At the LDA level, the (001) surface of rock-salt PbS [Fm-3m] (11.7 Å film) shows a calculated band gap E_g of 1.1 eV. In experiments on bulk PbS (NaCl type, Fm-3m), the band gap is 0.42 eV. According to HSEsol, the (101̄0) facet of wurtzite SiC (5.4-Å-thick slab passivated with hydrogen) has a calculated band gap E_g of 4.4 eV. As measured, bulk SiC (2H, P63mc) has a band gap of 3.2 eV.